Computed values

The point defect Au(Al) in aluminium nitride (charge +2, spin 1, about C3v symmetry, nucleus: Al with 4 N at 1.86 to 1.89 Å, 1.89 Å from the atom with the most spin, mean of 6 alike) was studied in PBEsol on HSE06 geometries, where its aluminum-27 nuclear quadrupole coupling eQV_zz/h equals 4.49 MHz and its spin-up minus spin-down electron count in the atom's Voronoi cell equals 0.009 electrons.